With r²SCAN, we obtain for a (103)-oriented Zn₂₄Se₆S₁₇ surface in I-4m2 (remark: may be polar) a surface energy per unit area of 0.5 J/m2.
With r²SCAN, we obtain for the (10-1) surface of CuScS2 in C2/m a surface energy per unit area of 0.4 J/m2.
Calculations on the (001) surface of Pd2Al5 in I4/mmm with PBEsol yield a surface energy per unit area of 1.2 J/m2.
With r²SCAN, we obtain for a (10-2)-oriented CdIn₃GeN₅ surface in P2₁ a surface energy per unit area of 1.4 J/m2.
Calculations on a (103)-oriented ordered AgGa₀.₇₅Al₀.₂₅Te₂ surface in P-4 with r2SCAN+rVV10 yield a surface energy per unit area of 0.5 J/m2.
Calculations on a (010)-oriented Na₃YI₂Br₄ surface in P2₁/c with r²SCAN yield a surface energy per unit area of 0.2 J/m2.
With r²SCAN, we obtain for the (10-11) surface of ScAl7O12 in R3 a surface energy per unit area of 2.0 J/m2.
With r²SCAN, we obtain for a (331)-oriented FeIrAl₂ surface in Fm-3m a surface energy per unit area of 2.0 J/m2.
With r²SCAN, we obtain for the (11-20) surface of Na3LaAs2 in P-3m1 a surface energy per unit area of 0.6 J/m2.
Calculations on the (111) surface of Li12Mg3Hf2Zr7N18 in C2/m with r²SCAN yield a surface energy per unit area of 1.9 J/m2.
With r²SCAN, we obtain for a (001)-oriented Ba₄Sm₂Cu₅TaO₁₄ surface in P4/mbm a surface energy per unit area of 1.3 J/m2.
With r2SCAN+rVV10, we obtain for the (111) surface of K8Hg3CdTe4 in Pm-3m a surface energy per unit area of 0.3 J/m2.
With r2SCAN+rVV10, we obtain for a (112)-oriented Cs₂AuH₂ surface in P4/mnc a surface energy per unit area of 0.2 J/m2.
Calculations on a (001)-oriented Li₄SrO surface in P4/nmm with r²SCAN yield a surface energy per unit area of 0.5 J/m2.
Calculations on a (01-12)-oriented CdTe₃ surface in P-3m1 with r2SCAN+rVV10 (remark: perhaps lowered by a distortion) yield a surface energy per unit area of 0.1 J/m2.
Calculations on a (211)-oriented Rb₂CdO₂ surface in I4/mmm with r²SCAN yield a surface energy per unit area of 0.2 J/m2.
Calculations on a (10-10)-oriented Sr₃LuScO₆ surface in R-3c with r²SCAN yield a surface energy per unit area of 1.2 J/m2.
With r²SCAN, we obtain for the (20-1) surface of Pt6B in C2/c (remark: perhaps lowered by a distortion) a surface energy per unit area of 1.7 J/m2.
Calculations on a (10-12)-oriented ZrMo₃O₈ surface in P-3m1 with r²SCAN yield a surface energy per unit area of 1.6 J/m2.
Calculations on a (01-1)-oriented Cu₁₅CdZnB₁₅S₃₂ surface in P1 with r²SCAN yield a surface energy per unit area of 0.4 J/m2.
With r²SCAN, we obtain for a (133)-oriented LiAl₂TaW₂N₆ surface in C222₁ (remark: may be polar) a surface energy per unit area of 2.9 J/m2.
Calculations on the (100) surface of Sc6Ta2C7 in Fm-3m with LDA yield a surface energy per unit area of 1.7 J/m2.
Calculations on a (115)-oriented InTh₅Te₄ surface in P2/m with r2SCAN+rVV10 yield a surface energy per unit area of 1.1 J/m2.
With r²SCAN, we obtain for the (10-17) surface of Sc5O2N3 in R-3m a surface energy per unit area of 1.6 J/m2.